At the HSE12 level, In3Ga3Sb5As (P3m1) shows a calculated Eg of 0.3 eV.

According to HSE06, MgZrRhZn (F-43m) has a calculated Eg of 0.0 eV.

At the r2SCAN+SOC level, Mg3PtAu2 (P4/mmm) shows a calculated Eg of 0.0 eV.

At the r2SCAN level, Sr2SeTe (R-3m) shows a calculated Eg of 2.2 eV.

At the r2SCANh level, lithium niobite (LiNbO2) (uniaxial strain ∥ [11-20]: -2%) shows a calculated Eg of 2.3 eV.

At the HSE06 level, Cr3Co4Ge2 (P-3m1) (remark: doubtful: the cell isn't fully relaxed) shows a calculated Eg of 0.0 eV.

At the HSE06 level, Sr2YAgSe4 (P2/m) (at p = 8 GPa) shows a calculated Eg of 1.2 eV.

At the HSE06 level, β-PbO (Pbcm) (+1% equibiaxial strain in (100), other strain components zero) shows a calculated Eg of 3.0 eV. When unstrained PbO (orthorhombic, Pbcm) is measured, the band gap is 2.7 eV (indirect).

At the HSE06 level, BaRhAu2 (R-3m) shows a calculated Eg of 0.0 eV.

According to HISS+SOC, Ta3Pd (Pm-3n) has a calculated Eg of 0.0 eV.

At the r2SCAN+rVV10 level, CrMn2Ru (Fm-3m) (remark: doubtful) shows a calculated Eg of 0.0 eV.

According to rSCAN, SnHfO3 (R3m) (starting from the R3m structure) has a calculated Eg of 3.2 eV.

At the N12 level, CuZn3 (I4/mmm) shows a calculated Eg of 0.0 eV.

At the vdW-DF-cx level, ZrMo2O8 (C2/c) (+1% uniaxial strain along [100]) shows a calculated Eg of 2.9 eV.

At the HSE06+D3(BJ) level, Zr3S3Se2Te (Cm) (-1.5% isotropic strain within the (001) plane) (remark: doubtful) shows a calculated Eg of 0.3 eV.

At the HSE06 level, Ta10MoW (C2/m) shows a calculated Eg of 0.0 eV.